Simulation summary

| Formula | System | Method | Remark | Ground-state q_Bader(Zr) [e] | net Bader charge of the core-ionized zirconium atom, core-hole charge included [e] | Number of electrons gained by the adsorbate on core-hole formation from Bader analysis, which overestimates the charge transfer |
|---|---|---|---|---|---|---|
| hydroxylated m-ZrO2(-111) slab with 4.5 bridge-bonded OH per nm² of surface | Zr atom (in C7H11NZr; bonded to N and 5 C, and to 3 O of the surface) of the adsorbed product of the step O-H* + O-Zr(C5H5)(NMe2)2* → (O)2Zr(C5H5)(NMe2)* + HNMe2 (earlier: ZrCp(NMe2)3 binds at O-H and loses NMe2 as HNMe2), adsorbed at a surface density of 0.75 × 10¹⁴ per cm² | r2SCAN on r2SCAN+rVV10 geometries | the product may have lower forms | 2.40 | 2.33 | 0.50 |